1. Si(100)-2×1 with the dangling bond of every dimer atom saturated by one Cl, etch step (*Si)2(*SiCl)Si• + XeF2(g) → (*Si)2(*SiCl)SiF + XeF(g) (the dangling bond taking F from XeF2), cell area 1.18 nm²: HSE06-D3(BJ)//r²SCAN+rVV10 (remark: not checked against measurements) reaction energy from separated reactants to separated products -3.21 eV, energy change on forming the adsorbed products from the separated reactants -3.42 eV, desorption energy of the gas-phase product 0.21 eV
2. the reaction BH3* → BH2* + H* on Co(0001): r²SCAN+rVV10//rev-vdW-DF2 (remark: not checked against measurements) reaction energy for separately adsorbed reactants and products 0.15 eV
3. scission of surface-bound COOH into surface-bound CO and OH on Ir(111): rev-vdW-DF2 (remark: not checked against measurements) reaction energy for separately adsorbed reactants and products -0.25 eV
4. formation of SiH2* and iPr-amd* from SiH2N(C(CH3)(NCH(CH3)2))(CH(CH3)2)* on the CoSi(100) surface terminated by Co and Si atoms, iPr-amd: N,N'-diisopropylacetamidinate: rev-vdW-DF2 (remark: not checked against measurements) reaction energy for separately adsorbed reactants and products -0.29 eV
5. β-Si3N4(0001) with 6.0 NH2 and 6.0 NH per nm², etch step (*N)2(*NH)SiF + CHF3(g) → (*N)2SiF2 + *NH(CHF2) (CHF3 breaking the Si-N back bond (to *NH)), 1.50 nm² cell: r²SCAN+rVV10 (remark: not checked against measurements; other bonds change too) best-site reaction energy, ΔE_r, with the separated reactants as the zero of energy 2.06 eV
6. CH2C(C)O* dissociation into CH2CO* and C* on Ru(10-15): r²SCAN+rVV10//rev-vdW-DF2 (remark: not checked against measurements) reaction energy for separately adsorbed reactants and products 0.49 eV
7. the reaction Ni(CH2CHCH2)2* → Ni(CH2CHCH2)(CH2CHCH)* + H* on Ni/Si-terminated NiSi(111): RPBE//rev-vdW-DF2 (remark: this method puts whole depositions too far uphill) reaction energy for separately adsorbed reactants and products -0.64 eV
8. the reaction Mo(C2H4)Cp2Cl* → MoCp2Cl* + C2H4* on Mo(110): rev-vdW-DF2 (remark: this method puts whole depositions too far uphill) reaction energy for separately adsorbed reactants and products -0.04 eV
9. loss of one O atom from adsorbed OSiO to the surface, forming SiO* and O*, on Si-terminated NbSi2(10-12): rev-vdW-DF2 (remark: not checked against measurements; the surface itself rearranges) reaction energy for separately adsorbed reactants and products -0.13 eV
10. amorphous SiO2 with 4.1 OH/nm², reaction O-H* + O-Si(nPr)Cl2* → (O)2Si(nPr)Cl* + HCl (later ligand exchange; following O-H* + Si(nPr)Cl3 → O-Si(nPr)Cl2* + HCl; the grafted Si is bonded to one O of the surface), 1.45 nm² supercell: r²SCAN+rVV10 (remark: not checked against measurements; one patch of a glass that a learned potential made) energy change of reaction, final state = separated products 0.58 eV, ΔE_rxn (adsorbed products, before desorption) 0.27 eV, product desorption energy 0.30 eV
11. amorphous HfO2 network, reaction Hf-O + HBr → Hf-Br + H-O of one molecule with one Hf-O bond, one representative scissile bond (2.12 Å), attacked Hf centre bound to 6 O, leaving-group O bound to 4 Hf at 89°, 102° and 137° to the scissile bond: rev-vdW-DF2 on r²SCAN+rVV10 geometries (remark: the same calculation in r2SCAN+rVV10 missed its lab check on reaction energies; a learned potential made the glass; other bonds change too; the search is unsure in glasses with a metal; the molecule falls apart with no barrier) reaction energy relative to the gas-phase molecule and the pristine glass (negative = exothermic) 2.73 eV
12. amorphous Al2O3 with 7.2 OH/nm², reaction CoCp(CO)2 → Co(CO)2* + C5H5* (CoCp(CO)2 = dicarbonyl(cyclopentadienyl)cobalt), surface cell area 1.11 nm²: r²SCAN+rVV10 (remark: not checked against measurements; one patch of a glass that a learned potential made; other bonds change too; the product is barely a minimum; the slab has a lower form) reaction energy to the adsorbed products, relative to the separated reactants 1.29 eV
13. the reaction Al(Me-amd)I2* → Al(Me-amd)I* + I* on Al-terminated θ-CuAl2(001), Me-amd: N,N'-dimethylacetamidinate: r²SCAN+rVV10//rev-vdW-DF2 (remark: this method puts whole depositions too far uphill) reaction energy for separately adsorbed reactants and products -0.01 eV
14. GaN(0001) (0.75 ML OH + 0.25 ML H2O, occupying all Ga top sites), etch step *Ga + *OH + HCl(g) → *Ga-Cl + H2O(g) (HCl turning OH into H2O), 1.05 nm² supercell: ωB97M-V//r²SCAN+rVV10 (remark: not checked against measurements; the polar slab has an unscreened field; the surface is metastable, as it has a lower form) ΔE_rxn (separated reactants → separated products, most favourable site found) -0.63 eV
15. reaction CH3C* → CH2C* + H* on Si-terminated ZrSi2(021) (axes c < a < b): optB88-vdW//rev-vdW-DF2 (remark: not checked against measurements) reaction energy for separately adsorbed reactants and products 0.15 eV
16. decomposition of CHCHCHCC* to CHCHCH* + C2* on Si-terminated CoSi2(111) with an overlayer of 16.1 Si atoms nm⁻², supercell area of 1.12 nm²: optB88-vdW//rev-vdW-DF2 (remark: not checked against measurements; the products may have a lower form, or attract) reaction energy for separately adsorbed reactants and products 1.36 eV
17. loss of one H atom from adsorbed CH2CHC to the surface, forming CHCHC* and H*, on Si-terminated Mo3Si(110): r²SCAN+rVV10//rev-vdW-DF2 (remark: not checked against measurements) reaction energy for separately adsorbed reactants and products 0.10 eV
18. clean (110) surface of tungsten, reaction Si2Cl6 → Si(SiCl3)Cl2* + Cl* at a full inhibitor layer of butanethiol (bound by BuSH → C4H9* + S* + ½ H2; 2.7 per nm²), surface cell area 1.48 nm²: rev-vdW-DF2//r²SCAN+rVV10 (remark: not checked against measurements) reaction energy to the adsorbed products, relative to the separated reactants -0.24 eV
19. loss of one H atom from adsorbed CH3CHCH to the surface, forming CH3CCH* and H*, on Si-terminated NiSi2(111): RPBE//rev-vdW-DF2 (remark: not checked against measurements) reaction energy for separately adsorbed reactants and products 0.79 eV
20. the reaction H2* + F* → HF* + H* on Si-terminated MnP-type RhSi(011) (axes b < a < c): rev-vdW-DF2 (remark: not checked against measurements) reaction energy for separately adsorbed reactants and products 1.06 eV
21. reaction Rh(CH3CH(CH2)CH3)Cl2* → Rh(CH3C(CH2)CH3)Cl2* + H* on Al/Rh-terminated RhAl(110): r²SCAN+rVV10//rev-vdW-DF2 (remark: this method puts whole depositions too far uphill) reaction energy for separately adsorbed reactants and products -0.49 eV
22. SiHBr_ad → SiH_ad + Br_ad on TiSi2(021) (C49 phase, Si termination, axes b > c > a): rev-vdW-DF2 (remark: not checked against measurements) reaction energy for separately adsorbed reactants and products -0.73 eV
23. CHCHCHCHCH* + O* → CHCHCHCHC* + OH* step on the (111) surface of Rh: rev-vdW-DF2 (remark: not checked against measurements) reaction energy for separately adsorbed reactants and products 0.04 eV
24. the reaction Si(CH3)3(N(C(CH3)(NCH(CH3)2))(CH(CH3)2))* → iPr-amd* + Si(CH3)3* on Cu(111), iPr-amd: N,N'-diisopropylacetamidinate: optB88-vdW//rev-vdW-DF2 (remark: not checked against measurements) reaction energy for separately adsorbed reactants and products -0.07 eV